Formula; Symmetry; Case; Functional; Result; expt.
Ba2TiRuO6; Fm-3m; substitutional vanadium on the Ti site, 1 of 4 replaced; PBEsol; "lattice parameter a 7.919 Å; average distance from the impurity site to the 6 nearest atoms 1.939 Å; volumetric strain based on volume per atom -0.690 %"; -
wurtzite cadmium monosulfide; -; -; PBEsol; "lattice parameter a 4.133 Å; lattice parameter c 6.725 Å"; a = 4.135, c = 6.749 Å (hexagonal)